* a single Re adatom on Cu(110): GGA-PBEsol (remark: the same calculation in r2SCAN+rVV10 missed its lab check on barriers; the adatom is metastable, as it's lower once it enters or rearranges the surface; functionals disagree on its spin) hopping diffusion barrier E_hop along the next-easiest direction after the easiest 2.097 eV, exchange diffusion barrier with a surface atom 0.144 eV
* isolated Ti atom on pristine Pnma-NiSi(010) (b < a, c): RPBE (remark: the same calculation in r2SCAN+rVV10 missed its lab check on barriers; the adatom is metastable, as it's lower once it enters or rearranges the surface; it may sink or react before it hops; probably depends on the cell's size; the thin slab distorts; the surface is metastable, as it has a lower form) hopping diffusion barrier E_hop along the next-easiest direction after the easiest 2.123 eV